Computed values

DFT-PBE gives a neutral O vacancy (site 4 of 6) in HfZr3O8 in Pmm2 (24-atom cell) a largest shift of a host atom of 0.130 Å.
RPBE gives the neutral Cu vacancy (next to 3 P) in cuprous phosphide in P-3c1 (periodic cell with 24 atoms) a density of states within about 0.4 eV of the Fermi level of 0.178 states/eV per atom.
DFT-PBE predicts that PtPdGeSi in Pmc2<sub>1</sub> has a formation energy of -0.50 eV/atom.
DFT-PBE predicts that the (001) surface of TiV3O8 in Immm (9.8 Å film) has a work function of 5.37 eV.
DFT (LDA) gives S-MgCuAl<sub>2</sub> a density of states within about 0.2 eV of the Fermi level of 0.271 states/eV per atom.
r2SCAN+D3(BJ) gives a 2D sheet of copper iodide in P4/nmm (1-layer slab) a mean distance to the nearest neighbour of 2.646 Å, a height between the outermost atoms of 3.415 Å and a lattice constant a of 4.044 Å.
DFT-PBEsol gives Ca<sub>3</sub>In<sub>2</sub>As<sub>4</sub> in Pnnm a volume of 25.1 Å³/atom.
DFT-PBE predicts that a Ca atom occupying a Mg lattice site in MgMnTe<sub>2</sub> in P-4m2 (1-in-8 replacement) has a lattice constant a of 4.552 Å, a lattice constant c of 6.406 Å, a mean distance from the doped site to its 4 nearest neighbours of 3.029 Å and a change in volume per atom of 1.598 %.
DFT (LDA) predicts that a 2D sheet of Sr<sub>2</sub>CuO<sub>2</sub>I<sub>2</sub> in I4/mmm (2-layer slab) (remark: doubtful) has a density of states within about 0.2 eV of the Fermi level of 0.172 states/eV per atom.
DFT-PBE gives Al substituting for Au in CoAuCuIn in F-43m (12.5% Al) (remark: doubtful) a spin polarisation near the Fermi level of -39.57 %, a net spin moment of the cell of 5.02 μB and a largest spin moment on one atom of 0.898 μB.
DFT-PBE predicts that Ta2WMoSi8 in Cmm2 has a density of states within about 0.4 eV of the Fermi level of 0.247 states/eV per atom.
DFT-r2SCAN predicts that Au substituting for Co in HfCoNiSi2 in C2/m (1 in 6) (remark: doubtful) has a net spin moment of the cell of 5.47 μB.
DFT-r2SCAN gives a 2D sheet of HfSSe in P2<sub>1</sub>/m (1-layer slab) a computed band gap of 1.09 eV.
DFT-PBE predicts that Ti<sub>2</sub>Mo<sub>2</sub>CN in I-4m2 has a bulk modulus of 191 GPa.
WC predicts that a Ta atom occupying a Nb lattice site (site 1 of 2) in Nb<sub>2</sub>VN<sub>3</sub> in P-6m2 (25% Ta doping) has a density of states within about 0.4 eV of the Fermi level of 0.199 states/eV per atom.
WC predicts that Sn<sub>3</sub>STe<sub>2</sub> in P-3m1 has a computed gap between filled and empty levels of 0.000 eV.